DFT results

According to DFT-r2SCAN, a Ga atom (bonded to 4 O; 3.23 Å from the defect) at interstitial H (charge +1; as a hydroxyl; nearest metals Ga at 2.5 Å, Ga at 2.5 Å, In at 2.8 Å, In at 2.8 Å and Ga at 3.2 Å) in amorphous InGaZnO4 (remark: not checked against measurements; a learned potential made the glass; includes a lasting rearrangement of the glass; without the cell's charged background, about 0.2 eV higher per unit of positive charge; with the core hole its sign may differ) has an initial-state Ga 1s binding-energy shift (relative to its element's mean in the defect-free film) of 0.08 eV and an initial-state Ga 1s binding-energy shift (relative to the same atom without the defect) of -0.16 eV.

At the DFT-r2SCAN level, a Ga atom (bonded to 5 O; to 4 O without the defect; 3.33 Å from the defect) at an O vacancy (charge +2; the missing O was bonded to 2 In and 1 Ga; nearest metals In at 2.3 Å, In at 2.4 Å, Ga at 3.3 Å, In at 3.4 Å and In at 3.6 Å) in indium gallium oxide (amorphous, 1 In per 1 Ga) (remark: not checked against measurements; a learned potential made the glass; without the cell's charged background, about 0.2 eV higher per unit of positive charge; with the core hole its sign may differ) shows an initial-state Ga 1s binding-energy shift (relative to its element's mean in the defect-free film) of 0.10 eV and an initial-state Ga 1s binding-energy shift (relative to the same atom without the defect) of 0.18 eV.

At the DFT-r2SCAN level, a Ga atom (bonded to 4 O; 3.75 Å from the defect) at an O vacancy (charge +2; the missing O was bonded to 4 Zn; nearest metals Zn at 2.3 Å, Zn at 2.5 Å, Zn at 2.7 Å, Zn at 2.7 Å and Ga at 3.3 Å) in gallium zinc oxide (amorphous, 1 Ga per 1 Zn) (remark: not checked against measurements; a learned potential made the glass; without the cell's charged background, about 0.2 eV higher per unit of positive charge; with the core hole its sign may differ) shows an initial-state Ga 1s binding-energy shift (relative to its element's mean in the defect-free film) of -0.07 eV and an initial-state Ga 1s binding-energy shift (relative to the same atom without the defect) of 0.15 eV.

According to DFT-r2SCAN, a Ga atom (bonded to 4 O; 3.59 Å from the defect) (the lower in shift of 2 such) at an O vacancy holding one H (charge +1; as H on metal; the missing O was bonded to 3 Ga; nearest metals Ga at 1.9 Å, Ga at 2.1 Å, Ga at 2.4 Å, Ga at 3.4 Å and Ga at 3.6 Å) in indium gallium oxide (amorphous, 1 In per 5 Ga) (remark: not checked against measurements; a learned potential made the glass; includes a lasting rearrangement of the glass; without the cell's charged background, about 0.2 eV higher per unit of positive charge; with the core hole its sign may differ) has an initial-state Ga 1s binding-energy shift (relative to its element's mean in the defect-free film) of 0.04 eV and an initial-state Ga 1s binding-energy shift (relative to the same atom without the defect) of 0.08 eV.

At the DFT-r2SCAN level, a Ga atom (bonded to 4 O; 3.60 Å from the defect) at interstitial H (charge +1; as a hydroxyl; nearest metals Ga at 2.4 Å, Ga at 2.5 Å, Ga at 2.5 Å, Ga at 2.6 Å and Ga at 3.0 Å) in Ga2O3 (amorphous) (remark: not checked against measurements; a learned potential made the glass; without the cell's charged background, about 0.2 eV higher per unit of positive charge; with the core hole its sign may differ) shows an initial-state Ga 1s binding-energy shift (relative to its element's mean in the defect-free film) of -0.36 eV and an initial-state Ga 1s binding-energy shift (relative to the same atom without the defect) of -0.04 eV.

According to DFT-r2SCAN, a Ga atom (bonded to 4 O; 3.73 Å from the defect) at an O vacancy (charge 0; the missing O was bonded to 2 In and 2 Zn; nearest metals In at 1.6 Å, Zn at 1.8 Å, In at 2.3 Å, Zn at 2.5 Å and Zn at 3.4 Å) in amorphous InGaZnO_x (In/Ga/Zn molar ratio 2/1/3) (remark: not checked against measurements; a learned potential made the glass; with the core hole its sign may differ) has an initial-state Ga 1s binding-energy shift (relative to its element's mean in the defect-free film) of -0.05 eV and an initial-state Ga 1s binding-energy shift (relative to the same atom without the defect) of -0.27 eV.

At the DFT-r2SCAN level, a Ga atom (bonded to 4 O; 2.21 Å from the defect) at an O vacancy (charge 0; the missing O was bonded to 3 Ga; nearest metals Ga at 2.2 Å, Ga at 2.3 Å, Ga at 2.3 Å, Zn at 2.8 Å and Ga at 3.1 Å) in amorphous InGaZnO_x (In/Ga/Zn molar ratio 1/4/1) (remark: not checked against measurements; a learned potential made the glass; includes a lasting rearrangement of the glass; with the core hole its sign may differ) shows an initial-state Ga 1s binding-energy shift (relative to its element's mean in the defect-free film) of 0.35 eV and an initial-state Ga 1s binding-energy shift (relative to the same atom without the defect) of -0.02 eV.

At the DFT-r2SCAN level, a Ga atom (bonded to 4 O; 3.07 Å from the defect) at interstitial H (charge -1; as a hydroxyl; nearest metals Ga at 2.5 Å, Ga at 2.7 Å, Ga at 3.1 Å, Ga at 3.3 Å and Ga at 3.3 Å) in gallium zinc oxide (amorphous, 2 Ga per 1 Zn) (remark: not checked against measurements; a learned potential made the glass; metals trap two of the electrons; includes a lasting rearrangement of the glass; without the cell's charged background, about 0.2 eV higher per unit of positive charge; with the core hole its sign may differ) shows an initial-state Ga 1s binding-energy shift (relative to its element's mean in the defect-free film) of -0.43 eV and an initial-state Ga 1s binding-energy shift (relative to the same atom without the defect) of 0.07 eV.

At the DFT-r2SCAN level, a Ga atom (bonded to 4 O; 3.77 Å from the defect) at interstitial H (charge -1; as a hydroxyl; nearest metals Ga at 2.6 Å, In at 2.7 Å, In at 2.8 Å, In at 3.0 Å and In at 3.4 Å) in amorphous InGaZnO_x (In/Ga/Zn molar ratio 3/2/1) (remark: not checked against measurements; a learned potential made the glass; it may ionize in a larger cell; metals trap two of the electrons, and in HSE06 such forms are almost never as stable as charge +1; without the cell's charged background, about 0.2 eV higher per unit of positive charge; with the core hole its sign may differ) shows an initial-state Ga 1s binding-energy shift (relative to its element's mean in the defect-free film) of -0.27 eV and an initial-state Ga 1s binding-energy shift (relative to the same atom without the defect) of -0.18 eV.

At the DFT-r2SCAN level, a Ga atom (bonded to 4 O; 3.23 Å from the defect) at interstitial H (charge +1; as a hydroxyl; nearest metals Ga at 2.4 Å, Ga at 2.5 Å, In at 3.0 Å, Ga at 3.2 Å and Ga at 3.3 Å) in amorphous In-Ga oxide (In:Ga = 1:2) (remark: not checked against measurements; a learned potential made the glass; includes a lasting rearrangement of the glass; without the cell's charged background, about 0.2 eV higher per unit of positive charge; with the core hole its sign may differ) shows an initial-state Ga 1s binding-energy shift (relative to its element's mean in the defect-free film) of 0.02 eV and an initial-state Ga 1s binding-energy shift (relative to the same atom without the defect) of 0.03 eV.

According to DFT-r2SCAN, a Ga atom (bonded to 4 O; 3.95 Å from the defect) at interstitial H (charge -1; as a hydroxyl; nearest metals Ga at 2.3 Å, Ga at 2.4 Å, Ga at 2.6 Å, Ga at 2.7 Å and Zn at 3.1 Å) in gallium zinc oxide (amorphous, 5 Ga per 1 Zn) (remark: not checked against measurements; a learned potential made the glass; metals trap two of the electrons; without the cell's charged background, about 0.2 eV higher per unit of positive charge; with the core hole its sign may differ) has an initial-state Ga 1s binding-energy shift (relative to its element's mean in the defect-free film) of 0.13 eV and an initial-state Ga 1s binding-energy shift (relative to the same atom without the defect) of -0.09 eV.